{"formula": "manganese distannide", "sg": "I4/mcm", "xc": "DFT (r2SCAN)", "mean Bader charge (Mn) [e]": 0.36, "mean Bader charge (Sn) [e]": -0.18}
{"formula": "intermetallic FeNi3Pd12", "sg": "P4/mmm", "xc": "DFT (r2SCAN)", "mean Bader charge (Fe) [e]": 0.86, "mean Bader charge (Ni) [e]": 0.35, "mean Bader charge (Pd) [e]": -0.16}
{"formula": "barium chromium tantalum sulfide (Ba4Cr2TaS9)", "sg": "P321", "xc": "DFT (r2SCAN)", "mean Bader charge (Ba) [e]": 1.50, "mean Bader charge (Cr) [e]": 1.38, "mean Bader charge (Ta) [e]": 1.98, "mean Bader charge (S) [e]": -1.19}
{"formula": "Ga2PtI4Br4", "sg": "C2/m", "xc": "r2SCAN+rVV10", "mean Bader charge (Pt) [e]": 0.02, "mean Bader charge (Ga) [e]": 1.23, "mean Bader charge (I) [e]": -0.12, "mean Bader charge (Br) [e]": -0.50}
{"formula": "rubidium potassium thallium fluoride (Rb2K3TlF6)", "sg": "C2/m", "xc": "DFT (r2SCAN)", "mean Bader charge (Rb) [e]": 0.88, "mean Bader charge (K) [e]": 0.88, "mean Bader charge (Tl) [e]": 0.81, "mean Bader charge (F) [e]": -0.87}
{"formula": "intermetallic Ag6Ga", "sg": "R-3m", "xc": "DFT (r2SCAN)", "mean Bader charge (Ag) [e]": -0.04, "mean Bader charge (Ga) [e]": 0.25}
{"formula": "indium chromium fluoride (InCr2F6)", "sg": "C2", "xc": "r2SCAN+U", "mean Bader charge (In) [e]": 0.99, "mean Bader charge (Cr) [e]": 1.82, "mean Bader charge (F) [e]": -0.77}
{"formula": "Ta4InSe4S4", "sg": "F-43m", "xc": "DFT (r2SCAN)", "mean Bader charge (In) [e]": 1.15, "mean Bader charge (Ta) [e]": 1.66, "mean Bader charge (Se) [e]": -0.92, "mean Bader charge (S) [e]": -1.03}
{"formula": "double perovskite RuGdSr2O6", "xc": "DFT (r2SCAN)", "mean Bader charge (Sr) [e]": 1.62, "mean Bader charge (Gd) [e]": 2.09, "mean Bader charge (Ru) [e]": 2.15, "mean Bader charge (O) [e]": -1.25}
{"formula": "niobium ruthenium germanide (Nb3Ru4Ge)", "sg": "R-3m", "xc": "DFT (r2SCAN)", "mean Bader charge (Nb) [e]": 1.16, "mean Bader charge (Ru) [e]": -0.89, "mean Bader charge (Ge) [e]": 0.07}
{"formula": "intermetallic Sc6WBi2", "sg": "P-62m", "xc": "DFT (r2SCAN)", "mean Bader charge (Sc) [e]": 1.34, "mean Bader charge (W) [e]": -4.05, "mean Bader charge (Bi) [e]": -2.01}
{"formula": "intermetallic YCuSn", "sg": "P6_3mc", "xc": "DFT (r2SCAN)", "mean Bader charge (Y) [e]": 1.63, "mean Bader charge (Cu) [e]": -0.64, "mean Bader charge (Sn) [e]": -0.99}